DFT results

Compound & Symmetry & System & Method & Remark & Result \\
\hline
ScInAl2N4 & P3m1 & neutral In vacancy (V_{In}), periodic cell with 32 atoms & DFT-r2SCAN & - & mean outward shift of the defect site's first shell of neighbours 0.087 Å; largest shift of a host atom 0.166 Å \\
CsAgCl2 & P4/nmm & (100) facet, 12.4 Å thick film & mBEEF & doubtful: it includes the strain energy of another functional's geometry & surface energy 0.18 J/m² \\
Nb5Co4Ru2Pt & Imm2 & - & DFT-PBEsol & - & bulk modulus 242 GPa \\
In7P4Sb3 & P1 & neutral P vacancy (V_{P}) (site 3 of 4), pure-element reservoirs, 28-atom supercell & DFT-r2SCAN & - & formation energy 2.45 eV \\